Relaxed structures from a DFT study of Ni on Ga's site at the As core of the 90° Shockley partial in GaAs (F-43m)

They can include metastable forms and reference structures, such as a clean host or a free molecule. Learned potentials proposed many of the starting structures, and made any amorphous part.

The defect in the dipole's cell (As288Ga287Ni, charge -2, net moment 1 μB), relaxed in r2SCAN:
576
Lattice="19.6274 -19.6999 0.0151 21.968 19.6999 -0.0305 0 0 16.0337" pbc="T T T"
As 20.429 -16.826 0.011
Ga 22.719 -15.998 0.01
As 15.68 -13.531 0.01
As 22.623 -13.54 0.007
Ga 17.997 -12.711 0.011
As 10.982 -10.248 0.02
As 17.968 -10.249 0.008
Ga 20.287 -9.434 0.006
As 20.322 -6.976 0.006
As 27.201 -6.991 0
Ga 22.64 -6.152 0.003
Ga 29.506 -6.189 0.019
Ga 8.595 -6.115 0.017
Ga 15.702 -6.137 0
As 36.211 -3.783 -0.005
As 8.501 -3.657 0.016
As 22.759 -3.695 0
As 29.559 -3.747 0.021
Ga 3.806 -2.866 0.015
Ga 18.191 -2.866 0.001
Ga 25.081 -2.862 -0.002
As 18.535 -0.422 0.001
Ga 1.101 0.414 0.024
As 35.441 2.836 0.014
As 21.152 2.869 -0.002
As 14.363 3.003 -0.009
Ga 23.491 3.697 0
Ga 37.743 3.706 -0.015
Ga 16.646 3.754 0.001
As 30.616 6.083 0.033
As 16.714 6.189 0.007
As 23.593 6.156 -0.001
Ga 19.009 6.992 -0.001
Ga 25.929 6.963 0.007
Ga 32.94 6.958 0.005
As 12.133 9.416 -0.011
As 19.024 9.439 0.004
As 25.953 9.429 -0.001
Ga 14.426 10.222 0.028
Ga 21.322 10.264 -0.005
Ga 28.279 10.257 0.01
As 21.278 12.719 -0.009
As 28.246 12.724 -0.007
Ga 16.677 13.479 -0.007
Ga 23.581 13.541 -0.012
As 23.47 15.997 -0.021
Ga 18.833 16.805 -0.019
As 3.445 -0.415 0.079
Ga 7.908 0.399 0.058
Ga 30.662 3.576 0.15
As 14.393 12.659 0.074
Ga 31.849 -2.911 0.215
Ga 13.889 0.621 0.27
As 32.264 -0.513 0.78
Ga 11.645 0.611 1.302
As 34.657 -0.587 1.734
Ga 12.177 -6.047 1.943
As 12.24 -3.564 1.851
Ga 24.338 0.413 1.939
As 10.972 2.934 1.895
Ga 8.705 7.016 1.945
As 16.976 -16.817 2.011
Ga 19.277 -15.989 2.016
As 19.167 -13.535 2.012
As 26.047 -13.505 1.988
Ga 14.47 -12.736 2.015
Ga 21.471 -12.718 2.01
As 14.471 -10.253 2.009
As 21.436 -10.264 2.007
As 28.307 -10.254 1.989
Ga 30.616 -9.493 2.003
Ga 9.819 -9.388 2.029
Ga 16.801 -9.428 2.014
Ga 23.737 -9.437 2.007
As 30.602 -7.071 2.011
As 16.841 -6.96 2.019
As 23.763 -6.989 2.006
As 9.828 -6.894 2.016
Ga 26.067 -6.18 2.002
Ga 19.177 -6.149 2.012
As 5.022 -3.67 2.026
As 19.305 -3.69 2.018
As 26.15 -3.737 1.997
Ga 35.068 -2.992 2.002
Ga 21.644 -2.858 2.004
Ga 28.439 -2.916 2.01
Ga 14.684 -2.806 1.979
As 28.918 -0.529 1.972
As 21.974 -0.411 1.987
Ga 17.504 0.412 2.033
Ga 39.258 0.427 1.975
As 4.238 2.872 1.999
As 17.722 2.87 2.005
As 24.658 2.863 1.989
Ga 27.05 3.641 2.002
Ga 34.098 3.581 2.01
Ga 20.029 3.696 2.005
Ga 6.492 3.755 1.96
Ga 13.215 3.823 1.969
As 27.105 6.123 2.001
As 34.116 6.088 1.993
As 13.273 6.241 2.002
As 20.134 6.153 2.003
Ga 29.456 6.934 2.038
Ga 15.577 6.992 2.011
Ga 22.446 6.982 2.003
As 15.579 9.428 2.026
As 22.476 9.442 2.001
As 29.467 9.428 2.012
Ga 17.869 10.248 2.008
Ga 24.793 10.266 2.001
As 17.825 12.693 2.006
As 24.761 12.729 1.995
Ga 20.109 13.528 1.996
Ga 27.079 13.568 2
As 19.996 15.98 1.984
Ga 22.275 16.816 1.98
As 21.95 19.273 1.985
Ga 32.875 -6.249 2.113
Ga 7.343 -2.791 2.064
As 15.212 -0.396 2.06
Ga 4.646 0.423 2.066
As 31.784 2.62 2.132
As 32.816 -3.824 2.236
As 7.03 -0.337 2.203
Ni 31.009 0.392 2.446
As 11.756 -0.358 3.633
Ga 35.654 0.407 3.848
Ga 11.19 -2.747 3.913
As 38.058 -0.424 3.918
Ga 27.7 0.351 3.877
Ga 9.86 3.804 3.924
As 9.848 6.236 3.941
As 20.437 -16.825 4.018
Ga 22.728 -15.996 4.021
As 15.675 -13.545 4.013
As 22.618 -13.545 4.014
Ga 17.993 -12.721 4.015
Ga 24.909 -12.72 4.008
As 10.983 -10.26 4.026
As 17.97 -10.26 4.013
As 24.867 -10.274 4.008
Ga 27.162 -9.469 3.999
Ga 13.303 -9.385 4.004
Ga 20.287 -9.442 4.012
As 20.325 -6.984 4.011
As 27.162 -7.039 4.007
As 13.323 -6.895 3.983
Ga 29.47 -6.302 4.015
Ga 22.639 -6.154 4.008
Ga 15.679 -6.106 4.021
Ga 8.673 -6 4.027
As 29.458 -3.898 3.997
As 36.216 -3.754 4.019
As 22.758 -3.702 4.005
As 15.777 -3.64 4.031
As 8.698 -3.491 4.031
Ga 3.779 -2.878 4.018
Ga 25.075 -2.876 3.997
Ga 18.161 -2.847 4.019
As 3.44 -0.422 4.017
As 25.367 -0.431 3.971
Ga 1.12 0.419 3.995
Ga 14.056 0.398 4.047
Ga 20.877 0.418 4.024
As 28.192 2.792 4.016
As 14.289 2.872 3.957
As 21.165 2.87 4.004
As 35.41 2.859 3.981
As 7.576 3 3.989
Ga 16.585 3.686 4.002
Ga 23.505 3.692 3.994
Ga 37.736 3.691 3.978
As 16.684 6.142 4.012
As 23.607 6.158 4
Ga 32.938 6.941 3.998
Ga 12.139 7.024 4.003
Ga 18.986 6.962 4.006
Ga 25.943 6.975 3.998
As 12.129 9.449 4.009
As 19.012 9.415 4.006
As 25.976 9.45 4
Ga 14.435 10.215 4.035
Ga 21.31 10.25 4.004
Ga 28.307 10.296 4.007
As 21.269 12.706 3.999
As 28.307 12.784 3.998
Ga 16.676 13.5 4.014
Ga 23.57 13.53 3.996
As 23.451 15.985 3.986
Ga 18.832 16.827 3.978
As 18.525 -0.405 4.077
Ga 30.64 3.549 4.069
As 30.609 6.068 4.058
As 14.409 12.643 4.07
Ga 31.639 -2.917 4.234
Ga 8.07 0.61 4.29
As 31.115 -0.506 4.619
Ga 10.309 0.602 5.327
As 28.863 -0.625 5.789
As 34.761 -0.471 5.921
Ga 39.238 0.416 5.925
As 10.943 2.925 5.905
As 16.956 -16.825 6.015
Ga 19.265 -16 6.02
As 19.159 -13.542 6.022
As 26.045 -13.503 6.025
Ga 14.5 -12.707 6.016
Ga 21.466 -12.725 6.02
As 21.43 -10.269 6.019
As 28.31 -10.257 6.002
As 14.483 -10.235 6.005
Ga 30.611 -9.473 6.03
Ga 9.818 -9.394 6.027
Ga 16.812 -9.425 6.015
Ga 23.732 -9.443 6.01
As 16.852 -6.964 6.01
As 23.754 -6.996 6.014
As 30.602 -7.048 6.038
As 9.827 -6.9 6.028
Ga 19.186 -6.152 6.014
Ga 26.059 -6.198 6.011
Ga 12.173 -6.05 6.007
As 26.127 -3.758 6.013
As 4.997 -3.7 6.014
As 19.315 -3.696 6.01
As 12.227 -3.562 6.006
Ga 28.426 -3.013 5.986
Ga 21.653 -2.865 6.01
Ga 35.06 -2.927 6.01
Ga 7.303 -2.81 6.013
As 21.993 -0.419 6.018
Ga 24.321 0.426 5.99
As 4.234 2.877 6.013
As 17.701 2.867 6.012
As 24.641 2.874 6.005
Ga 13.235 3.716 5.97
Ga 20.023 3.685 6.004
Ga 27.013 3.674 5.979
Ga 34.226 3.672 6.027
Ga 6.498 3.757 6.019
As 20.129 6.146 6.009
As 27.091 6.144 6.009
As 34.152 6.144 6.004
As 13.259 6.166 5.99
Ga 8.71 7.006 5.963
Ga 15.557 6.967 6.016
Ga 22.444 6.97 6.003
Ga 29.439 6.955 6.029
As 15.572 9.409 6.035
As 22.472 9.431 6.005
As 29.461 9.441 6.018
Ga 17.867 10.228 6.01
Ga 24.789 10.251 6.003
As 17.832 12.673 6.005
As 24.751 12.712 5.998
Ga 20.11 13.532 6
Ga 27.066 13.545 5.996
As 19.996 15.989 5.985
Ga 22.278 16.825 5.989
As 21.969 19.285 5.967
Ga 32.89 -6.254 6.085
As 32.84 -3.825 6.146
Ga 14.639 -2.778 6.057
As 6.748 -0.4 6.094
Ga 4.467 0.413 6.055
Ga 17.327 0.421 6.073
As 31.912 2.802 6.139
As 14.932 -0.328 6.198
Ga 32.481 0.378 6.413
As 10.198 -0.385 7.637
Ga 10.812 -2.773 7.912
As 25.5 -0.422 7.948
Ga 27.903 0.395 7.877
Ga 35.912 0.384 7.877
Ga 9.875 3.773 7.925
As 20.43 -16.826 8.026
Ga 22.72 -15.998 8.027
As 15.677 -13.534 8.025
As 22.623 -13.54 8.024
Ga 17.996 -12.713 8.028
Ga 24.905 -12.678 8.017
As 10.98 -10.255 8.036
As 17.967 -10.251 8.025
As 24.879 -10.236 8.017
Ga 13.311 -9.417 8.013
Ga 20.287 -9.434 8.023
Ga 27.183 -9.433 8.006
As 20.323 -6.976 8.024
As 27.202 -6.989 8.016
As 13.352 -6.942 7.99
Ga 22.641 -6.151 8.02
Ga 29.507 -6.194 8.037
Ga 8.594 -6.115 8.033
Ga 15.701 -6.139 8.017
As 36.216 -3.789 7.997
As 8.5 -3.658 8.033
As 15.829 -3.682 8.012
As 22.762 -3.693 8.02
As 29.56 -3.745 8.03
Ga 3.805 -2.867 8.03
Ga 18.19 -2.867 8.018
Ga 25.085 -2.862 8.009
As 18.537 -0.422 8.018
As 38.217 -0.436 7.966
Ga 1.102 0.413 8.037
Ga 20.862 0.419 8.001
As 28.194 2.842 7.982
As 35.442 2.824 8.017
As 7.631 2.88 7.999
As 21.153 2.869 8.013
As 14.364 3.002 8.007
Ga 23.492 3.698 8.006
Ga 37.748 3.705 8.004
Ga 16.647 3.754 8.017
As 30.605 6.097 8.041
As 9.843 6.206 7.962
As 16.714 6.19 8.021
As 23.592 6.156 8.013
Ga 32.94 6.949 8.01
Ga 12.141 6.984 7.992
Ga 19.01 6.992 8.014
Ga 25.927 6.963 8.013
As 12.134 9.414 8.003
As 19.024 9.439 8.017
As 25.952 9.429 8.013
Ga 14.428 10.219 8.039
Ga 21.323 10.263 8.01
Ga 28.278 10.255 8.022
As 21.278 12.718 8.005
As 28.246 12.722 8.009
Ga 16.681 13.473 8.005
Ga 23.581 13.54 8.004
As 23.469 15.996 7.994
Ga 18.837 16.8 7.994
As 3.445 -0.416 8.095
Ga 7.908 0.399 8.074
Ga 30.602 3.604 8.081
As 14.396 12.656 8.076
Ga 31.871 -3.004 8.224
Ga 13.89 0.62 8.286
As 32.43 -0.622 8.728
Ga 11.645 0.611 9.318
As 34.723 -0.613 9.771
As 12.239 -3.566 9.868
As 10.973 2.933 9.911
As 16.981 -16.818 10.027
Ga 19.282 -15.988 10.032
As 19.169 -13.534 10.029
As 26.047 -13.506 10.005
Ga 14.467 -12.75 10.032
Ga 21.474 -12.715 10.026
As 14.464 -10.263 10.025
As 21.439 -10.26 10.024
As 28.307 -10.257 10.006
Ga 30.617 -9.504 10.019
Ga 9.818 -9.392 10.045
Ga 16.798 -9.434 10.031
Ga 23.741 -9.431 10.024
As 30.606 -7.08 10.026
As 16.838 -6.964 10.036
As 23.769 -6.98 10.023
As 9.827 -6.897 10.032
Ga 19.175 -6.152 10.029
Ga 26.076 -6.17 10.018
Ga 12.176 -6.049 9.959
As 5.022 -3.671 10.043
As 19.304 -3.691 10.035
As 26.167 -3.716 10.016
Ga 35.102 -3.031 10.025
Ga 21.643 -2.858 10.021
Ga 28.476 -2.93 10.031
Ga 14.683 -2.806 9.996
As 28.783 -0.474 9.964
As 21.971 -0.41 10.007
Ga 17.504 0.413 10.049
Ga 24.33 0.42 9.954
Ga 39.266 0.427 9.988
As 4.239 2.872 10.016
As 17.723 2.871 10.021
As 24.648 2.868 10.006
Ga 34.151 3.56 10.024
Ga 20.031 3.697 10.021
Ga 27.029 3.656 10.014
Ga 6.492 3.754 9.977
Ga 13.216 3.822 9.985
As 27.097 6.131 10.018
As 34.1 6.069 10.01
As 13.273 6.24 10.018
As 20.135 6.154 10.02
Ga 8.705 7.013 9.962
Ga 15.577 6.991 10.026
Ga 22.447 6.981 10.019
As 15.579 9.427 10.04
As 22.475 9.441 10.017
As 29.465 9.428 10.029
Ga 17.871 10.244 10.023
Ga 24.793 10.263 10.018
As 17.827 12.69 10.021
As 24.761 12.727 10.012
Ga 20.112 13.524 10.012
Ga 27.078 13.566 10.017
As 19.998 15.977 9.999
Ga 22.278 16.814 9.996
As 21.955 19.271 10.001
Ga 32.891 -6.293 10.131
Ga 7.342 -2.791 10.08
As 15.212 -0.397 10.077
Ga 4.646 0.422 10.082
As 31.707 2.765 10.148
Ga 29.446 6.937 10.053
As 7.03 -0.337 10.219
As 32.85 -3.868 10.251
Ga 31.036 0.38 10.465
As 11.756 -0.359 11.649
Ga 11.19 -2.747 11.929
As 38.08 -0.429 11.936
Ga 27.661 0.392 11.936
Ga 35.69 0.406 11.904
Ga 9.86 3.803 11.941
As 20.44 -16.825 12.034
Ga 22.73 -15.996 12.038
As 15.675 -13.545 12.032
As 22.619 -13.545 12.031
Ga 17.995 -12.721 12.031
Ga 24.91 -12.721 12.024
As 10.981 -10.263 12.042
As 17.97 -10.26 12.03
As 24.866 -10.275 12.025
Ga 27.162 -9.474 12.015
Ga 13.302 -9.388 12.022
Ga 20.289 -9.441 12.028
As 20.327 -6.983 12.027
As 27.159 -7.043 12.023
As 13.322 -6.897 11.999
Ga 29.47 -6.327 12.03
Ga 22.641 -6.152 12.025
Ga 15.678 -6.108 12.038
Ga 8.672 -6.001 12.043
As 29.46 -3.916 12.022
As 22.761 -3.698 12.021
As 15.775 -3.641 12.047
As 8.697 -3.492 12.047
Ga 3.78 -2.879 12.035
Ga 25.08 -2.875 12.018
Ga 18.159 -2.847 12.035
As 3.441 -0.423 12.034
As 25.352 -0.423 11.996
Ga 1.122 0.418 12.012
Ga 20.875 0.419 12.044
As 28.162 2.821 12.046
As 14.289 2.872 11.974
As 21.165 2.871 12.023
As 35.416 2.853 12.013
As 7.575 2.999 12.006
Ga 16.586 3.687 12.019
Ga 23.505 3.695 12.019
Ga 37.748 3.694 11.994
As 16.684 6.143 12.029
As 9.848 6.234 11.958
As 23.605 6.159 12.02
Ga 32.943 6.938 12.026
Ga 12.139 7.02 12.02
Ga 18.986 6.962 12.023
Ga 25.942 6.974 12.025
As 12.13 9.444 12.027
As 19.011 9.415 12.024
As 25.975 9.449 12.019
Ga 21.311 10.249 12.022
Ga 28.306 10.295 12.027
As 21.269 12.705 12.017
As 28.306 12.783 12.015
Ga 16.684 13.487 12.035
Ga 23.571 13.529 12.013
As 23.451 15.984 12.004
Ga 18.844 16.819 11.998
As 36.23 -3.767 12.05
As 18.523 -0.404 12.094
Ga 14.055 0.398 12.063
As 30.6 6.093 12.086
Ga 14.439 10.204 12.056
As 14.417 12.63 12.098
Ga 30.59 3.601 12.157
Ga 31.671 -3.036 12.259
Ga 8.07 0.609 12.306
As 31.162 -0.634 12.782
Ga 10.309 0.601 13.344
As 28.867 -0.622 13.798
As 34.771 -0.479 13.947
As 10.943 2.924 13.922
As 16.959 -16.824 14.033
Ga 19.267 -15.999 14.036
As 19.16 -13.542 14.038
As 26.045 -13.504 14.042
Ga 14.502 -12.706 14.037
Ga 21.467 -12.724 14.037
As 21.431 -10.268 14.035
As 28.31 -10.259 14.019
As 14.483 -10.235 14.022
Ga 30.612 -9.477 14.046
Ga 9.818 -9.393 14.047
Ga 16.813 -9.424 14.032
Ga 23.733 -9.442 14.028
As 16.852 -6.963 14.026
As 23.755 -6.994 14.031
As 9.827 -6.9 14.044
Ga 19.186 -6.151 14.03
Ga 26.061 -6.197 14.03
Ga 12.173 -6.05 14.024
As 26.129 -3.754 14.031
As 4.997 -3.7 14.031
As 19.314 -3.696 14.025
As 12.226 -3.562 14.022
Ga 28.434 -3.025 14.015
Ga 21.652 -2.864 14.027
Ga 35.065 -2.936 14.036
Ga 7.303 -2.811 14.03
As 21.992 -0.419 14.037
Ga 24.319 0.428 14.03
Ga 39.245 0.418 13.952
As 4.234 2.876 14.03
As 17.701 2.867 14.029
As 24.64 2.875 14.032
Ga 13.235 3.716 13.987
Ga 20.023 3.686 14.024
Ga 27.013 3.671 14.047
Ga 6.498 3.756 14.035
As 20.129 6.146 14.027
As 27.092 6.142 14.037
As 34.153 6.147 14.03
As 13.259 6.165 14.009
Ga 8.71 7.004 13.98
Ga 15.557 6.965 14.036
Ga 22.444 6.971 14.024
As 22.472 9.431 14.024
As 29.461 9.442 14.039
Ga 17.868 10.226 14.03
Ga 24.789 10.251 14.023
As 17.833 12.671 14.03
As 24.751 12.712 14.016
Ga 20.111 13.531 14.02
Ga 27.066 13.545 14.013
As 19.999 15.988 14.009
Ga 22.281 16.824 14.008
As 21.974 19.284 13.985
As 30.603 -7.053 14.057
Ga 32.894 -6.267 14.112
Ga 14.639 -2.778 14.074
As 6.748 -0.4 14.111
Ga 4.467 0.413 14.072
Ga 17.326 0.422 14.09
Ga 34.229 3.676 14.059
Ga 29.437 6.957 14.075
As 15.573 9.407 14.058
As 32.85 -3.839 14.205
As 14.931 -0.328 14.215
As 31.911 2.81 14.165
Ga 32.537 0.414 14.519
As 10.199 -0.385 15.654
Ga 10.812 -2.773 15.929
Ga 35.903 0.392 15.918
Ga 9.875 3.774 15.942
Ga 24.905 -12.679 16.034
As 24.878 -10.237 16.034
Ga 13.313 -9.413 16.031
Ga 27.182 -9.433 16.022
As 13.354 -6.939 16.006
As 15.83 -3.68 16.029
As 25.518 -0.429 15.966
As 38.211 -0.433 15.984
Ga 20.86 0.419 16.021
Ga 27.948 0.369 15.997
As 28.232 2.824 16.017
As 7.631 2.88 16.016
As 9.843 6.207 15.979
Ga 12.14 6.986 16.01
